Simulation summary

- InGa2AlSb4 in P-42m, +2% biaxial strain in the (001) plane: optB88-vdW V/N 32.6 A^3/atom
- PbSiCSn in No. 156: HISS electronic density of states near the Fermi level (within about 0.2 eV) 0.317 states/eV per atom, mean Fermi speed 8.230 10⁵ m/s, c11 111.2 GPa, c12 54.01 GPa, c13 18.23 GPa, c33 6.76 GPa
- Sc4In2C (scandium indium carbide) in No. 139: LDA theoretical band gap E_g 0.00 eV
- Al8As7N in F-43m: PBEsol max. Γ phonon freq. (computed cell) 431.0 cm⁻¹, energy of mixing ΔE_mix (reference states: AlAs and AlN, both in space group F-43m) 145.2 meV atom⁻¹
- ordered GaAsS0.5Te2.5 in No. 160: rVV10 electronic density of states near the Fermi level (within about 0.2 eV) 0.332 states/eV per atom
- GdAg2Si2 in I4/mmm: WC electronic density of states near the Fermi level (within about 0.4 eV) 0.566 states/eV per atom, highest spin moment of any atom 6.933 Bohr magnetons
- NbOI2 in C2: r²SCAN+D3(BJ) mean I–neighbor distance (2 nearest neighbors) 2.838 Å
- CsRbCaCl4 in I4mm: PET-OMat-S (machine-learned potential) V/N 35.8 A^3/atom
- MgZr6Al in P4/mmm: PET-OMat-S (machine-learned potential) c44 52.79 GPa, VRH Poisson's ratio 0.281, polycrystalline longitudinal sound velocity 4.989 km s⁻¹, v_t (polycrystal) 2.753 km s⁻¹, elastic Debye temperature θ_D 327.3 K
- L21 CrCo2Al, -1% biaxial strain in the (001) plane: HSE06 magnetic moment per atom 0.75 μB/atom; vs experiment: unstrained CrCo2Al (Fm-3m): saturation moment per atom = 0.388 μB (ground state)
- KCd2InTe4 in I-42m: MACE-MPA-0 (machine-learned potential) bulk modulus K 22 GPa
- HfNbBN in No. 160: r2SCAN phonon-induced electrical resistivity parallel to the basal plane at room temperature 29.79 micro-ohm cm, phonon-limited resistivity along the c axis at room temperature 32.21 micro-ohm cm, EPC constant λ 0.803, electronic mean free path ℓ at room temperature 3.653 nm